Computed values

Ba2SrSc4O9 (No. 166) / DFT-LDA / hole eff. mass (directional harmonic avg.) 1.152 m_e